## hexagonal Re(10-11) on a monoclinic Bi2Se3O10(110) substrate
r2SCAN+rVV10 results
remark: this method failed a lab check: work of separation
interfacial work of separation: 2.95 J/m^2

## monoclinic SnNb2O6(100) on an orthorhombic Ta3N5(001) substrate
r2SCAN+rVV10 results
interfacial work of separation: 1.18 J/m^2
shortest interatomic distance across the interface: 2.11 angstrom
interfacial dipole shift: 0.0440 eV

## orthorhombic Rb2PtS2(001) on an orthorhombic CsPbBr3(010) substrate
r2SCAN+rVV10 results
interfacial work of separation: 0.530 J/m^2
shortest interatomic distance across the interface: 2.77 angstrom
interfacial dipole shift: -3.43 eV

## tetragonal TiH2(101) on a tetragonal Bi2OS2(001) substrate
r2SCAN+rVV10 results
remark: this method failed a lab check: work of separation
interfacial work of separation: 0.926 J/m^2

## tetragonal ZrO2(101) on an orthorhombic Y3TaO7(110) substrate
r2SCAN+rVV10 results
interfacial work of separation: 3.14 J/m^2
shortest interatomic distance across the interface: 2.01 angstrom
interfacial dipole shift: 0.411 eV

## cubic Li3NbO4(100) on a tetragonal BaTiO3(100) substrate
r2SCAN+rVV10 results
interfacial work of separation: 1.92 J/m^2
shortest interatomic distance across the interface: 1.97 angstrom
interfacial dipole shift: -0.555 eV

## CaO(001)–TiAl(101) interface
r2SCAN+rVV10 results
remark: this method failed a lab check: a work of adhesion's change between two substrates
interfacial work of separation: 1.06 J/m^2
effective work of adhesion min(W_sep, 2γ_metal): 1.06 J/m^2
angle of contact: 119 °

## monoclinic Ba3As14(010) on a tetragonal AgInS2(110) substrate
r2SCAN+rVV10 results
interfacial work of separation: 0.578 J/m^2
shortest interatomic distance across the interface: 2.66 angstrom
interfacial dipole shift: -0.475 eV

## Im-3m V(110) on I41/a CaMoO4(001)
r2SCAN+rVV10 results
remark: this method failed a lab check: work of separation
interfacial work of separation: 2.71 J/m^2

## cubic Ni(100) on a tetragonal BaSrTi2O6(110) [perovskite (100)] substrate
r2SCAN+rVV10 results
remark: this method failed a lab check: work of separation
interfacial work of separation: 2.25 J/m^2

## monoclinic La2Si2O7(011) on a cubic Cu3NbSe4(110) substrate
r2SCAN+rVV10 results
interfacial work of separation: 0.822 J/m^2
shortest interatomic distance across the interface: 1.90 angstrom
interfacial dipole shift: 0.163 eV

## hexagonal CoSn(10-10) on a cubic CaO(100) substrate
r2SCAN+rVV10 results
remark: this method failed a lab check: work of separation
interfacial work of separation: 1.00 J/m^2

## orthorhombic Ga(100) on a hexagonal AlTi4N3(0001) substrate
r2SCAN+rVV10 results
interfacial work of separation: 3.66 J/m^2
shortest interatomic distance across the interface: 2.63 angstrom
Φ(film) − Φ(substrate): -0.398 eV

## cubic Co2MnGe(111) on a cubic PtIn2(111) substrate
r2SCAN+rVV10 results
interfacial work of separation: 2.77 J/m^2
shortest interatomic distance across the interface: 2.47 angstrom
Φ(film) − Φ(substrate): -0.414 eV

## Nb3IrS8 in bilayer form
r2SCAN+rVV10 results
remark: this method failed a lab check: work of separation
work of adhesion: 0.353 J/m^2

## orthorhombic Nd2S3(101) on a cubic Ge(110) substrate, fit 2
r2SCAN+rVV10 results
interfacial work of separation: 0.977 J/m^2
shortest interatomic distance across the interface: 2.28 angstrom
interfacial dipole shift: -0.998 eV